Calculations on the (111) face of YCoC2 (Amm2) (top layer C, then C and Y) with DFT-r2SCAN yield a work function of 3.75 eV.
With DFT-r2SCAN, we obtain for the (101) face of YbMn4Al8 (I4/mmm) (top layer YbMn2Al2, then Al) a work function of 3.85 eV.
Calculations on the (001) face of Ba2IrCuAl4 (Amm2) (top layer half a plane of Ba, then Ba, 2 Al and Ir) with DFT-r2SCAN yield a work function of 2.23 eV.
With DFT-r2SCAN, we obtain for the (100) face of CaPtSi (P21/c) (top layer Ca, then Si) a work function of 2.80 eV.
Calculations on the (001) face of BaMg3Ge2 (C2/m) (top layer half a plane of Mg, then Mg and Ge) with DFT-r2SCAN yield a work function of 3.63 eV.
Calculations on the (0001) face of Sc2RuZn3 (R-3m) (top layer Sc, then Ru) with DFT-r2SCAN yield a work function of 3.96 eV.
Calculations on the (010) face of Li2Nd2Ge3 (Cmcm) (top layer 2 Li, then Ge) with DFT-r2SCAN yield a work function of 3.22 eV.
Calculations on the (001) face of NbRh (Pmma) (top layer Rh, then Nb) with DFT-r2SCAN yield a work function of 4.65 eV.
Calculations on the (101) face of T′-La2PdO4 (I4/mmm) (top layer half a plane of O, then La) with DFT-r2SCAN yield a work function of 4.17 eV.
With DFT-r2SCAN, we obtain for the (0001) face of La16Al13 (P-62m) (top layer 3 La, then Al) a work function of 2.19 eV.
Calculations on the (001) face of TiW5 (Cmmm) (top layer TiW2, then 3 W) with DFT-r2SCAN yield a work function of 4.73 eV.
Calculations on the (100) face of La5Ti2O12 (C2/m) (top layer 4 O, then 2 La) with DFT-r2SCAN yield a work function of 6.04 eV.